Simulation summary

Formula, Space group, System, Method, Result, experimental value
scheelite-type sodium perrhenate, -, -, DFT-r2SCAN, electronic permittivity by r2SCAN 2.93, -
rhombohedral cesium germanium tribromide, -, -, r2SCAN+rVV10, static dielectric constant 13.8, -
Rh₂MgSc, "Fm3̄m, No. 225", -, DFT-PBEsol, phonon-limited resistivity at 300 K along the best direction 5.12 μΩ cm; ratio of the highest to the lowest resistivity by direction 1.00; resistivity at 300 K of a square wire 8 nm wide 12.4 μΩ cm, -
alpha-NaFeO2-type HfSrN₂, "R3̄m, No. 166", -, DFT-HSE06, computed band gap 1.17 eV, -
In₃MgBa, "I4̄m2, No. 119", -, r2SCAN+rVV10, share of sunlight that a flat surface absorbs 43 %; plasmonic quality −ε1/ε2 at 633 nm 0.00; reflectance at 633 nm 57 %; transmittance of daylight through a film 10 nm thick 20 %; contrast of the reflectance between polarisations at 633 nm 6 points, -
GaAl7, P4/mmm, -, "PBEsol, quasi-harmonic to first order", mean linear thermal expansion at 300 K by PBEsol 22.6 10⁻⁶/K; mean Grüneisen parameter at 300 K by PBEsol 2.17, -
PbRbSb, "Imm2, No. 44", -, r2SCAN+rVV10, formation energy -0.40 eV per atom, -
GeAsSe, "Pnna, No. 52", -, DFT-r2SCAN, electronic permittivity 8.72, -
Hg₂Rh₅MgB₂, "P4/mbm, No. 127", -, "a learned potential, quasi-harmonic to first order, on a structure that the potential relaxed and DFT didn't", mean linear thermal expansion at 300 K by a learned potential 11.9 10⁻⁶/K; mean linear thermal expansion from 300 to 1000 K by a learned potential 12.6 10⁻⁶/K; mean Grüneisen parameter at 300 K by a learned potential 2.18; thermal pressure coefficient at 300 K by a learned potential 6.02 MPa/K; thermal expansion along a at 300 K by a learned potential 12.6 10⁻⁶/K; thermal expansion along b at 300 K by a learned potential 12.6 10⁻⁶/K, -
BiLaSb₂O₈, "C2, No. 5", wavelength: 1064, "crystal optics for second-harmonic generation (r2SCAN+rVV10's bands, shifted to HSE06's gap)", birefringence at 1064 nm 0.089; shortest phase-matched harmonic 399 nm, -
chalcopyrite cadmium silicon arsenide, -, -, DFT-r2SCAN, electron effective mass 0.09 electron masses, -
Ta₄K₂Cs₂S₁₁, "C2, No. 5", -, DFT-r2SCAN, volume 29.2 Å³ per atom, -
lithium gallium oxide, "I4̄2d, No. 122", -, evGW0 from r2SCAN, least direct gap by evGW0 6.50 eV, LiGaO2 (Pna21): band gap = 5.2 eV
CuRa₂AsF₂, "R3m, No. 160", -, DFT-PBEsol, magnetic moment 0.00 μB per atom, -
SnCs₂GeBr₆, "P2₁/m, No. 11", -, DD-r2SCANH with spin-orbit coupling, excess of the least direct gap over the band gap by DD-r2SCANH 0.11 eV, -
strontium hafnium sulfide, "Pnma, No. 62", -, DFT-r2SCAN, electronic permittivity 6.53, -
bismuth trichloride, "P3̄, No. 147", -, DFT-HSE06, computed least direct gap 4.75 eV, -
K₄P₂S₆, "C2/m, No. 12", -, DFT-HSE06, computed band gap 3.89 eV, -
YCd2AuSe4, P-3m1, -, DFT-r2SCAN, computed band gap 1.52 eV, -
Pt₃Lu₄Si, "Pmn2₁, No. 31", -, DFT-r2SCAN, "spin polarisation of the current, negative for the minority spin 0.0 %; lowest plasma frequency of any direction 1.08 eV; highest plasma frequency of any direction 2.00 eV; resistivity times mean free path 44.6 10⁻¹⁶ Ω m²; resistivity times mean free path, along the best axis 30.6 10⁻¹⁶ Ω m²; resistivity times mean free path, along the worst axis 82.8 10⁻¹⁶ Ω m²", -
Bi₃Te₂Cl₅, "P3, No. 143", -, r2SCAN with spin-orbit coupling, valley splitting of the valence edge in r2SCAN 0.000 meV, -
Li₂KPS₄, "I4̄2m, No. 121", temperature: 300, "Boltzmann equation in PET-MAD, on a structure that the potential relaxed and DFT didn't", "mean lattice thermal conductivity at 300 K by the Boltzmann equation in a learned potential 3.02 W/(m K); lattice thermal conductivity in its best direction at 300 K by the Boltzmann equation in a learned potential 3.41 W/(m K); lattice thermal conductivity in its worst direction at 300 K by the Boltzmann equation in a learned potential 2.25 W/(m K); ratio of the best direction's lattice thermal conductivity to the worst's at 300 K by the Boltzmann equation in a learned potential 1.51; mean lattice thermal conductivity with one isotope of each element at 300 K by the Boltzmann equation in a learned potential 3.05 W/(m K); mean width of the phonons, as a share of their frequency, at 300 K by the Boltzmann equation in a learned potential 2.7 %", -
Bi₂HfRb₄S, "Pm, No. 6", -, DFT-HSE06, computed band gap 0.39 eV, -
Al₉Ir₃Y₂, "Cmcm, No. 63", -, "r2SCAN, quasi-harmonic to first order", mean linear thermal expansion at 300 K by r2SCAN 8.4 10⁻⁶/K; mean linear thermal expansion from 300 to 1000 K by r2SCAN 9.1 10⁻⁶/K; mean Grüneisen parameter at 300 K by r2SCAN 1.54; thermal pressure coefficient at 300 K by r2SCAN 3.43 MPa/K, -